Computed values

When hexagonal ScMnGe [P$\bar{6}$2m, #189] is calculated with r2SCAN+rVV10, the largest atomic magnetic moment is 3.52 Bohr magnetons, the saturation magnetic polarisation J$_s$ is 0.00 T, the modulus of the electron spin polarization P(E$_F$) is 0.00 % and the energetic preference for ferromagnetism over the lowest-lying alternative ordering is -57 meV per magnetic atom.
When tetragonal Gd$_4$AsSe$_3$ [I4/mmm, #139] is calculated with DFT-r2SCAN, the largest atomic magnetic moment is 7.05 Bohr magnetons, the saturation magnetic polarisation J$_s$ is 0.00 T, the modulus of the electron spin polarization P(E$_F$) is 0.00 % and the energetic preference for ferromagnetism over the lowest-lying alternative ordering is -37 meV per magnetic atom.
When orthorhombic Ce$_3$Sn$_5$ [Cmcm, #63] is calculated with DFT-r2SCAN (remark: the magnetic order is undecided), the largest atomic magnetic moment is 1.05 Bohr magnetons, the saturation magnetic polarisation J$_s$ is 0.18 T, the modulus of the electron spin polarization P(E$_F$) is 29 % and the energetic preference for ferromagnetism over the lowest-lying alternative ordering is 1 meV per magnetic atom.
When A15 Zr3Sn [Pm-3n] is calculated with DFT-r2SCAN, the largest atomic magnetic moment is 0.17 Bohr magnetons, the saturation magnetic polarisation J$_s$ is 0.13 T, the modulus of the electron spin polarization P(E$_F$) is 17 % and the energetic preference for ferromagnetism over the lowest-lying alternative ordering is 7 meV per magnetic atom.